Simulation summary

1. C₂H₄ on Ru(0001)-(1×1)-H with H in fcc hollow sites, 0.99 intact molecules per nm²: vdW-DF2 (remark: not checked against measurements) energy of adsorption, negative when adsorption is favorable -0.19 eV
2. HCl(ads) on O-precovered Ir(111) with an O areal density of 5.8 × 10^14 cm⁻², in-plane cell area 1.03 nm²: r2SCAN+rVV10//rev-vdW-DF2 (remark: the same calculation in rev-vdW-DF2 missed its lab check on clean surfaces; an adsorbed state may be short-lived) E_ad (negative = bound) -0.66 eV, ΔE_ads relative to the clean surface (positive = weaker adsorption) -0.26 eV
3. SiH2(NHtBu)2 adsorbed on Si(100)-(2×1), with one F on each dimer atom, 0.42 intact molecules per nm²: rev-vdW-DF2//r2SCAN+rVV10 (remark: not checked against measurements) energy of adsorption, negative when adsorption is favorable -0.53 eV
4. CF₃COOH adsorbed on the clean RuO₂(110) surface, 0.85 intact molecules per nm²: r2SCAN+rVV10 (remark: this method missed its lab check; the slab's magnetism is unchecked; the slab's magnetism is probably much exaggerated; at best metastable, as a reacted form is lower in r2SCAN+rVV10) energy of adsorption, negative when adsorption is favorable -1.44 eV
5. MoO2Cl2 adsorbed on bare monoclinic HfO2(001), coverage 0.95 per nm², intact: r2SCAN+rVV10 (remark: not checked against measurements; partly dissociated, with a bond stretched by over 18%; the surface is metastable, as it has a lower form; at best metastable, as a reacted form is lower in r2SCAN+rVV10; a bond of the surface opens) energy of adsorption, negative when adsorption is favorable -3.91 eV
6. Mo(CO)₆(ads) on O-precovered Mo(110) with an O areal density of 11.4 × 10^14 cm⁻², in-plane cell area 1.75 nm²: r2SCAN+rVV10//rev-vdW-DF2 (remark: the same calculation in rev-vdW-DF2 missed its lab check on clean surfaces; the layer rearranges into a higher form than its reference, and a lower one may exist; the layer has a lower arrangement that the search missed) E_ad (negative = bound) -1.76 eV, ΔE_ads relative to the clean surface (positive = weaker adsorption) 3.50 eV
7. CF₃ on an otherwise clean W(110) surface, 0.88 intact molecules per nm²: rev-vdW-DF2 (remark: the same calculation in r2SCAN+rVV10 missed its lab check; at best metastable, as a reacted form is lower in r2SCAN+rVV10) energy of adsorption, negative when adsorption is favorable -2.52 eV
8. Al(CH₃)₂I* on Al-terminated Al₃Ta(110): RPBE//rev-vdW-DF2 (remark: the same calculation in rev-vdW-DF2 missed its lab check; some starts fell apart, so it may be short-lived) E_ad (negative = bound) -0.67 eV, formation energy referenced to solid Al and gas-phase CH₄, HI and H₂ -0.32 eV
9. SiF₄ adsorbed on the hydroxylated (10-10) surface of wurtzite ZnO carrying 3.0 terminal OH, 3.0 bridging OH and 3.0 H₂O per nm², 0.75 intact molecules per nm²: RPBE-D3//r2SCAN+rVV10 (remark: not checked against measurements) energy of adsorption, negative when adsorption is favorable -0.49 eV
10. Ta(NtBu)(NEt2)3 adsorbed on 4H-SiC(0001), with one OH on each top Si atom, coverage 0.56 per nm², intact: RPBE-D3//r2SCAN+rVV10 (remark: not checked against measurements; an idealized termination) energy of adsorption, negative when adsorption is favorable -0.94 eV
11. CH₃C(CH₂)NCCH₂* on Si-terminated NiSi₂(111): optB88-vdW//rev-vdW-DF2 (remark: the same calculation in rev-vdW-DF2 missed its lab check) E_ad (negative = bound) -2.41 eV, formation energy referenced to gas-phase CH₄, NH₃ and H₂ 4.97 eV
12. SiMe3(NHSiMe3) adsorbed on bare α-quartz SiO2(0001), closed by siloxane bridges, 0.70 intact molecules per nm²: r2SCAN+rVV10 (remark: not checked against measurements) energy of adsorption, negative when adsorption is favorable -0.50 eV